Calculated properties

Task: estimate the HSE06 (partly with r2SCAN force constants) + T-matrix and Boltzmann transport result for a vacancy on the P sublattice of ZB InP (net charge +1 per defect, number density 1 x 10^20/cm^3, scattering by free charge carriers excluded) (remark: the same calculation in r2SCAN missed its lab check on dopants that give free carriers; the defect's scattering is probably a little low; a lower structure may have been missed; this charge state may not be the stable one).
Answer: average inverse relaxation time for phonon-defect scattering at 0.5 THz 0.38 ns⁻¹, average inverse relaxation time for phonon-defect scattering at 1 THz 65 ns⁻¹, average inverse relaxation time for phonon-defect scattering at 1.5 THz 53 ns⁻¹, average inverse relaxation time for phonon-defect scattering at 2 THz 53 ns⁻¹ and average inverse relaxation time for phonon-defect scattering at 3 THz 77 ns⁻¹

Q: What does r2SCAN on HSE06 geometries give for interstitial Os in diamond cubic Si [Fd-3m] (charge +1, spin 1/2, about D2d symmetry, nucleus: Os with 10 Si at 2.45 to 2.75 Å, part of the defect and with the most spin) (remark: sensitive to the k-mesh)?
A: The site spin magnetisation (Voronoi-cell integration) is 0.395 electrons.

Task: estimate the PBEsol result for the band of the antisymmetric C-H stretch of CH3 bonded to N (the lower in wavenumber of 2 such; one mode per cell) at the reacting site after the step N-H* + SiMe2(NMe2)2 → N-SiMe(NMe2)2* + CH4 on β-phase Si3N4 (0001) surface with areal densities of 6.0 NH2/nm² and 6.0 NH/nm² (1.5 nm² supercell) (remark: not checked against measurements; the product may have lower forms).
Answer: IR band intensity per simulation cell (electric field along the surface normal) 6.3 km/mol

Q: What does LDA give for antipolar orthorhombic (Pbca) Hf0.5Zr0.5O2 with La on 3.12% of the cation sites and Ta on 3.12% of the cation sites (stress-free, one quasi-random Hf15Zr15LaTaO64 cell) (remark: not checked against measurements)?
A: The shortest cell edge in the pseudocubic setting is 4.985 Å, the median of the three pseudocubic lattice parameters is 5.031 Å and the longest pseudocubic lattice parameter is 5.202 Å.

Task: estimate the collision-limit rate theory on PBE0-D3(BJ)//ωB97X-D3(BJ) result for the protonolysis channel of the gas-phase ScCl3 + (CH3)3CNH2 reaction leading to Sc((CH3)3CNH)Cl2 + HCl (remark: the same calculation in ωB97M-V missed its lab check on rates; no saddle was found, and the real rate may be far lower; the pair may be trapped as a complex).
Answer: upper bound on log10 k_HPL at 100 °C (k in cm³/molecule/s) -22.6, upper bound on log10 k_HPL at 200 °C (k in cm³/molecule/s) -20.0, upper bound on log10 k_HPL at 300 °C (k in cm³/molecule/s) -18.4 and upper bound on log10 k_HPL at 400 °C (k in cm³/molecule/s) -17.2

Q: What does ωB97M-V//ωB97X-D3(BJ) give for the gas-phase ion-pair formation e⁻ + iPr-amd → (CH3)2CHNC(CH3)N⁻ + iPr⁺ + e⁻ (parent molecule: the neutral radical of the N,N'-diisopropylacetamidinato ligand) (remark: not checked against measurements)?
A: The 0 K thermochemical threshold energy is 8.51 eV.

Task: estimate the harmonic transition-state theory on RPBE//rev-vdW-DF2 result for the reaction BO* → B* + O* on Si-terminated TaSi2(10-12) (remark: the surface itself rearranges).
Answer: log₁₀(k_−1/s⁻¹), reverse step, per site with θ = 1 for each reacting adsorbate, T = 300 °C 2.0

Q: What does harmonic transition-state theory on optB88-vdW//rev-vdW-DF2 give for the reaction Ru(Me-amd)2(CO)2* → Ru(Me-amd)2(CO)* + CO* on Ru(0001) precovered with 5.0 H per nm² (1.59 nm² cell, Me-amd: N,N'-dimethylacetamidinate) (remark: the same calculation in rev-vdW-DF2 missed its lab check on clean surfaces' barriers; the search may have missed a lower arrangement of the layer; may be too fast, as any rise to the separated fragments isn't counted)?
A: The log10 of the rate constant of the forward reaction in s⁻¹ at 200 °C is 6.3, the log10 of the rate constant of the forward reaction in s⁻¹ at 300 °C is 7.3, the log10 of the rate constant of the forward reaction in s⁻¹ at 400 °C is 8.1 and the log10 of the reactive sticking coefficient at 300 °C, neglecting site blocking by the layer is 0.0.

Task: estimate the transition-state theory on HSE06-D3(BJ)//r2SCAN+rVV10 result for the reaction O-H* + MoO2Cl2 → O-MoO2Cl* + HCl on hydroxylated m-ZrO2(-111) surface (4.5 bridging OH/nm²) (surface cell area 1.33 nm², p = 10 Pa) (remark: r2SCAN+rVV10 missed its lab check on sticking probabilities; a higher saddle may lie on the way; the saddle covers only part of the step).
Answer: log10 of the backward rate constant (s⁻¹) at 250 °C 6.6 and log10 of the reactive sticking coefficient at 250 °C 0.0

Q: What does r2SCAN ΔSCF on r2SCAN+rVV10 geometries give for a Cl atom (in BCl2; bonded to B) of reacted BCl3 (split into BCl2 (on Mo and O) and Cl (on Mo)) on Mo(110), with half a layer of O in threefold hollows (2×1) (coverage 0.89 per nm²) (remark: not checked against measurements; other products may be lower)?
A: The Cl 2p3/2 binding energy shift relative to Cl bonded to B in gas-phase BCl3 (work function of the adsorbate-free surface added) is -1.43 eV, the Cl 2p3/2 BE shift, initial-state part (adsorbate-free surface WF added, reference: Cl bonded to B in gas-phase BCl3) is 0.31 eV and the electronic relaxation part of the work-function-corrected chlorine 2p3/2 XPS shift vs. Cl attached to B in BCl3 vapour (Φ of the adsorbate-free surface added) is -1.74 eV.

Task: estimate the CCSD(T)//PBE0-D3(BJ) result for the gas-phase reaction SnCl(NH2)3 → Sn(NH2)3 + Cl.
Answer: BDE at 298 K 379.3 kJ mol⁻¹

Q: What does r2SCAN ΔSCF on r2SCAN+rVV10 geometries give for a surface Hf atom (bonded to 7 O; 1.8 Å below the adsorbate-free surface's top heavy atom) beside reacted BuPO3H2 (split into C4H10O3P (on Hf) and H (on O)) on hydroxylated m-HfO2(-111) with terminal and bridging OH coverages of 2.3 and 2.3 nm⁻² (adsorbed at an areal density of 0.76/nm²) (remark: its lab check passed, but had no case like this; its calibration, in a metal, may not carry over; other products may be lower; less sure for a transition metal in a compound)?
A: The hafnium 4f7/2 ionisation energy referred to the adsorbate-free surface's vacuum level after calibration against a single measured line is 21.47 eV.

Task: estimate the r2SCAN+rVV10 result for the reaction MoF6 → MoF5* + F* (dissociative adsorption) on bare TiN(100) (1.16 nm² cell) (remark: this method missed its lab check on barriers; a higher saddle may lie on the way; a structure isn't fully relaxed; its electronic state is in doubt; the path was followed in a higher electronic state).
Answer: activation barrier relative to the adsorbed state 0.71 eV, energy of the transition state above the separated reactants -4.56 eV and ΔE‡_rev 2.51 eV

Q: What does HSE06 on r2SCAN geometries give for an In atom (bonded to 5 O; 3.98 Å from the defect) (the higher in coupling of 2 such) at an O vacancy holding two H (charge 0; as two H on metals; the missing O was bonded to 3 In; nearest metals In at 2.0 Å, In at 2.4 Å, In at 2.5 Å, In at 2.6 Å and In at 3.1 Å) in non-crystalline In–Ga–Zn oxide with [In]:[Ga]:[Zn] = 5:1:6 (remark: such values missed their lab check, which had only other elements; a learned potential made the glass; includes a lasting rearrangement of the glass)?
A: The ¹¹⁵In C_Q is 139 MHz.

Task: estimate the r2SCAN result for a Zn atom (bonded to 4 O; to 5 O without the defect; 2.53 Å from the defect) at an O vacancy (charge +2; the missing O was bonded to 3 In and 2 Zn; nearest metals In at 2.0 Å, In at 2.4 Å, Zn at 2.5 Å, Zn at 2.7 Å and In at 2.7 Å) in a-InZnO (In:Zn = 1:1) (remark: such values missed their lab check; a learned potential made the glass).
Answer: nuclear quadrupole coupling constant C_Q of ⁶⁷Zn 11.9 MHz and η_Q 0.51

Task: estimate the HSE06 result for Ag substituting for Ti (Ag_Ti) in anatase (TiO2) (remark: a charge may not be stable; a further charge may be stable).
Answer: maximum stable charge state 3 e